First-principles data

| crystal | symmetry | case | method | remark | surface energy γ [J/m²] |
|---|---|---|---|---|---|
| Ta2Re5GeB2 | P4/mbm | (210) surface | DFT-r2SCAN | - | 2.86 |
| cubic Ta3Re3N(111) surface | Fd-3m, cubic | - | DFT-r2SCAN | - | 2.71 |
| orthorhombic Pd4Au2Hg2Sb(150) surface | Cmmm, orthorhombic | - | DFT-r2SCAN | - | 0.73 |
| orthorhombic K2MgTiO4(012) surface | Pca21, orthorhombic | - | r2SCAN+rVV10 | - | 0.82 |
| half-Heusler ScRhTe(110) surface | - | - | DFT-r2SCAN | - | 1.08 |
| V3Re4N5 | P-6m2 | (10-11) surface | DFT-r2SCAN | - | 3.18 |
| rhombohedral Ca3Ge2S2(10-11) surface | R-3m, rhombohedral | - | DFT-r2SCAN | - | 0.78 |
| rhombohedral MgB2N2(10-14) surface | R-3m, rhombohedral | - | DFT-r2SCAN | - | 0.47 |
| orthorhombic LiCaAs(100) surface | Pnma, orthorhombic | - | r2SCAN+rVV10 | - | 1.00 |
| orthorhombic CuTiRuO6(010) surface | Cmmm, orthorhombic | - | DFT-r2SCAN | - | 0.55 |
| orthorhombic Ti2BeN(001) surface | Cmcm, orthorhombic | - | DFT-PBEsol | - | 2.07 |
| In5Bi3O | I4/mcm | (211) surface | r2SCAN+rVV10 | - | 0.50 |
| Zn4Be3Si3O12 | P-43n | (110) surface | DFT-r2SCAN | - | 1.19 |
| monoclinic Ni2PtSi6(101) surface | C2/c, monoclinic | nonmagnetic calculation | DFT-r2SCAN | - | 1.10 |
| triclinic Cu3(BO3)2(101) surface | P-1, triclinic | - | r2SCAN+U+rVV10 | perhaps lowered by a distortion | 0.80 |
| monoclinic Na2CS3(11-1) surface | C2/c, monoclinic | - | r2SCAN+rVV10 | - | 0.26 |
| orthorhombic NbWB(111) surface | Fmmm, orthorhombic | - | DFT-r2SCAN | - | 3.16 |
| triclinic Sr16Bi7PdPtSc7O48(11-1) surface | P-1, triclinic | - | DFT-r2SCAN | may be polar | 1.31 |
| tetragonal NaLi5Cu4Be5Sn4SiS20(101) surface | I-4, tetragonal | - | DFT-r2SCAN | may be polar | 0.61 |
| tetragonal Ta4NbWRe4(100) surface | I4/mmm, tetragonal | - | DFT-r2SCAN | - | 3.33 |
| rhombohedral Na3Sc8Zr3S16(10-17) surface | R3m, rhombohedral | - | DFT-PBEsol | - | 0.64 |
| trigonal PtTiS4(0001) surface | P3m1, trigonal | - | r2SCAN+rVV10 | - | 0.16 |
| FeZr6Br12 | R-3 | (01-12) surface | r2SCAN+rVV10 | - | 0.21 |
| orthorhombic Zr3As(001) surface | Cmcm, orthorhombic | - | DFT-r2SCAN | - | 1.82 |
| orthorhombic Ta2Au6Al(001) surface | Fmmm, orthorhombic | - | DFT-r2SCAN | - | 1.02 |
| orthorhombic RbScO2(210) surface | Pna21, orthorhombic | - | DFT-r2SCAN | may be polar | 1.00 |
| orthorhombic YGe3(101) surface | Cmcm, orthorhombic | - | DFT-r2SCAN | perhaps lowered by a distortion | 0.98 |
| tetragonal Cs2PdTl2(102) surface | I4/mmm, tetragonal | - | r2SCAN+rVV10 | - | 0.32 |
| trigonal La3Ge2C12(0001) surface | P-3m1, trigonal | - | r2SCAN+D4 | - | 0.20 |
| hexagonal ScZr2TaSnC3(10-12) surface | P63mc, hexagonal | - | DFT-r2SCAN | - | 2.01 |
| Heusler Pd2TiIn(211) surface | - | - | DFT-r2SCAN | - | 1.59 |
| orthorhombic Ho4GaSbS9(001) surface | Aea2, orthorhombic | - | DFT-r2SCAN | - | 0.56 |